Calculated properties

the reaction Si3H8* → SiH3SiH2* + SiH3* on Si-terminated NbSi2(10-12) precovered with 7.8 CH3O per nm², 1.53 nm² cell by harmonic transition-state theory on r²SCAN+rVV10//rev-vdW-DF2 (remark: the same calculation in rev-vdW-DF2 missed its lab check on clean surfaces' barriers; the surface itself rearranges; an adsorbed state may be short-lived; it may split as it lands; only an estimate, as no saddle converged) -> log10 of the forward rate constant in s⁻¹ (200 °C) -15.5, log10 of the forward rate constant in s⁻¹ (300 °C) -10.4, log10 of the forward rate constant in s⁻¹ (400 °C) -6.8